gaseous TeCl(NiPr2), name: chloro(diisopropylamido)tellurium by ωB97X-D3(BJ) => Te–Cl interatomic distance 2.373 Å, Te–N interatomic distance 1.946 Å, chlorine–tellurium–nitrogen angle 102 degrees